Computed values

Within RPBE + a wind-force scattering model, the jump of one matrix aluminum atom into an adjacent vacant aluminum site in Cu3Al (Pmmn) (migration vector (-0.5, -0.5, -0.33) in lattice coordinates, length 3.63 Å, a < b setting) (remark: the same calculation in r2SCAN missed its lab check) is found to have an electron-wind coefficient K, the wind's effective charge times the resistivity (negative if pushed along the electron flow) (current along the jump) of -88 μΩ cm.
The jump of one host Si atom into a neighboring Si vacancy in IrSi (Pnma) (3.61 Å jump with fractional vector 0.14, -0.5, -0.5) was studied in RPBE + a wind-force scattering model (remark: the same calculation in r2SCAN missed its lab check; the crystal distorts easily, so it may depend on the cell; may depend on the cell's size; its sign is often wrong in transition metals), where its electron-wind coefficient K, the wind's effective charge times the resistivity (negative if pushed along the electron flow) (current along the jump) equals 241 μΩ cm.